Computed values

orthorhombic Ti3Pd3GeSi2 (Imm2) by DFT-LDA (remark: doubtful: it includes the strain energy of another functional's geometry) → formation energy -0.70 eV/atom
orthorhombic Li2PbGeS3Se (Cmc2_1), Cm ordering, 39% unlike pairs by WC (remark: doubtful: it includes the strain energy of another functional's geometry) → formation energy -0.89 eV/atom
rhombohedral CsIF6 (R-3) by PET-MAD-S 1.6 (machine-learned potential) → formation energy -2.08 eV/atom
YNi2Sb (P63/mmc) by r2SCAN meta-GGA → formation energy -0.63 eV/atom
tetragonal Y2PdMn3Ga4 (P-4m2) by HSE06 hybrid DFT → formation energy -0.47 eV/atom
CrMn2Pd (Fm-3m) by HSE06 hybrid DFT (remark: doubtful: it includes the strain energy of another functional's geometry) → formation energy -0.18 eV/atom
cubic RhNi7 (Fm-3m) by r2SCAN+rVV10 → formation energy 0.02 eV/atom
hexagonal W3Te4 (P6_3/m) by DFT-LDA → formation energy 0.22 eV/atom
trigonal Mg2Sn4Se5Te (P3m1) by HSE06 hybrid DFT (remark: doubtful: it includes the strain energy of another functional's geometry) → formation energy -0.64 eV/atom
monoclinic Co6NiPd (Pm), Pm ordering, 67% unlike pairs by DFT (PBEsol) → formation energy 0.04 eV/atom
ZnGeP2 (R3m) by RPA@r2SCAN → formation energy -0.17 eV/atom [lab value: ZnGeP2 (I-42d): formation enthalpy = -96.7 kJ/mol]
orthorhombic HfScRu (Pmmm) by DFT (PBEsol) → formation energy -0.43 eV/atom
trigonal Cd2Zn2SSe3 (P3m1) by WC → formation energy -0.62 eV/atom
WRu2Ga (P4/mmm) by RPA@r2SCAN → formation energy -0.20 eV/atom
Ti6PdSn (P3) by r2SCAN meta-GGA → formation energy -0.36 eV/atom
InAlS3 (P63/mmc) by r2SCAN meta-GGA (remark: doubtful: it includes the strain energy of another functional's geometry) → formation energy -0.94 eV/atom
orthorhombic ZrTiMo2Si2 (Pmn2_1) by MS0 (remark: doubtful: it includes the strain energy of another functional's geometry) → formation energy -0.58 eV/atom
tetragonal LuCu4Al8 (I4/mmm) by PET-OMat-S (machine-learned potential) → formation energy -0.30 eV/atom
BaLiSeF (P4/nmm) by PET-MAD-S 1.6 (machine-learned potential) → formation energy -2.76 eV/atom
trigonal CuNi2In2 (P-3m1) by RPA@r2SCAN → formation energy -0.08 eV/atom
cubic SrPbGe2O6 (Fm-3m) by MACE-MPA-0 (machine-learned potential) → formation energy -1.89 eV/atom
monoclinic CaCr2O5 (P2_1/m) by DFT (PBEsol) (remark: not the ground state) → formation energy -2.20 eV/atom
tetragonal CdGa2GeAs4 (I-42m) by PET-OMat-S+D3(BJ) (machine-learned potential) → formation energy -0.14 eV/atom
orthorhombic SiSeS (Pccm) by rev-vdW-DF2 (remark: doubtful: it relaxed to a cell whose proportions differ from the given one's by over 8%) → formation energy -0.54 eV/atom
tetragonal Ba2SrFeSe6 (I4/m) by DFT (PBEsol) → formation energy -1.17 eV/atom
tetragonal Ta5Hf3 (P4/mmm) by PET-OMAD-S (machine-learned potential) → formation energy 0.11 eV/atom
In5Ga3Se7S (P3m1) by PET-MAD-S 1.6+D3(BJ) (machine-learned potential) → formation energy -0.66 eV/atom
Hf4VCrN4 (Cm) by MACE-MPA-0 (machine-learned potential) → formation energy -1.33 eV/atom
W4SO7 (R3) by DFT (PBEsol) → formation energy -1.48 eV/atom
tetragonal LaTa2Ge2 (I4/mmm) by r2SCAN meta-GGA → formation energy -0.60 eV/atom
orthorhombic MgCd2SeTe2 (Immm) by r2SCAN meta-GGA → formation energy -0.67 eV/atom
monoclinic MnCo4Pt (P2/m) by r2SCAN meta-GGA → formation energy -0.11 eV/atom